Simulation summary

Within AMSET (on r²SCAN's bands), BiGa7Al24N32 (Cm) (wavelength: 405, thickness: 1000, diameter: 30, bias: 2, gap: HSE06, bands: semilocal) is found to have a mobility of electrons in the photodiode of 4.0 cm²/(V s) and a mobility of holes in the photodiode of 11.7 cm²/(V s). Y3SbO7 (Cmcm) (wavelength: 193, thickness: 1000, diameter: 30, bias: 2, gap: HSE06, bands: semilocal) was studied in AMSET (on r²SCAN's bands), where its mobility of electrons in the photodiode equals 28.9 cm²/(V s) and its mobility of holes in the photodiode equals 6.7 cm²/(V s).